ordered SnPtS0.5Se3.5 in P1, Se_Pt^{0} (next to 6 Se), 36-atom cell by HSE06 → calculated largest energy gap near the Fermi level 1.097 eV, calculated energy separation between the highest filled and lowest empty states 1.097 eV